HSE06 ΔSCF on r²SCAN geometries run on a-InGaZnO4 (cooling rate 3 K/ps), Ga atom (neighbours O at 1.83, 1.90, 1.95 and 2.05 Å; H at 1.70 Å; nearest metal Zn at 2.90 Å; 1.7 Å from the defect) at interstitial H (charge -1; as H on metal; nearest metals Ga at 1.7 Å, Zn at 1.9 Å, Ga at 2.4 Å, Ga at 2.6 Å and Ga at 3.2 Å) (remark: not checked against measurements; a learned potential made the glass; usually not the lowest form at this charge; without the cell's charged background, about 0.2 eV higher per unit of positive charge) finished: ΔEB(Ga 2p) with respect to the pristine-film Ga average = -0.25 eV
HSE06 ΔSCF on r²SCAN geometries run on β-gallium sesquioxide (#12), Mo substitutional on Ga (Mo_{Ga}), charge +3, on the Ga site with 4 O at 1.84 to 1.87 Å, atom: Ga with 6 O at 1.88 to 2.34 Å, 3.6 Å from the defect (remark: such values missed their lab check, which had only other elements) finished: Ga 2p core-level shift relative to the same site in the perfect crystal = 1.12 eV, ΔEB(Ga 2p) relative to the perfect-crystal Ga site average = 1.08 eV